First-principles data

Compound & Symmetry & Functional & Result \\
\hline
MgFe$_{3}$Cr$_{8}$O$_{16}$ & P$\bar{4}$m2 & DFT-HSE06 & magnitude of the largest Fe magnetic moment within atomic spheres 3.33 μB; magnitude of the largest Cr magnetic moment within atomic spheres 2.48 μB \\
YCr$_{4}$Cm$_{3}$O$_{12}$ & Pm & DFT-HSE06 & max abs(m$_{Cm}$) within atomic spheres 6.41 μB; magnitude of the largest Cr magnetic moment within atomic spheres 2.42 μB \\
Na2Ce3Br8 & P1 & DFT-HSE06 & magnitude of the largest Ce magnetic moment within atomic spheres 1.44 μB \\
Cr$_{2}$P$_{3}$O$_{10}$ & P2$_{1}$/m & DFT-HSE06 & magnitude of the largest Cr magnetic moment within atomic spheres 2.78 μB \\
Ag$_{4}$NiTeO$_{6}$ & P$\bar{1}$ & DFT-HSE06 & magnitude of the largest Ni magnetic moment within atomic spheres 1.70 μB \\
NaCo3(HAsO4)2(AsO4) & C2/c & DFT-HSE06 & magnitude of the largest Co magnetic moment within atomic spheres 2.67 μB \\
RbNa$_{2}$(O$_{2}$)$_{2}$ & P1 & DFT-HSE06 & magnitude of the largest O magnetic moment within atomic spheres 0.26 μB \\
TlAg2CrCl8 & P2/m & DFT-HSE06 & magnitude of the largest Cr magnetic moment within atomic spheres 2.77 μB \\
AgTi3Te6 & R-3 & DFT-HSE06 & magnitude of the largest Ti magnetic moment within atomic spheres 0.77 μB \\
CuHgH$_{2}$F$_{8}$ & P$\bar{1}$ & DFT-HSE06 & magnitude of the largest F magnetic moment within atomic spheres 0.10 μB \\
C$_{26}$H$_{22}$Cu$_{3}$N$_{8}$O$_{10}$ & P$\bar{1}$ & DFT-HSE06 & magnitude of the largest Cu magnetic moment within atomic spheres 0.74 μB \\
Ba$_{3}$O$_{2}$(AsO$_{4}$) & Cmc2$_{1}$ & DFT-HSE06 & magnitude of the largest O magnetic moment within atomic spheres 0.53 μB \\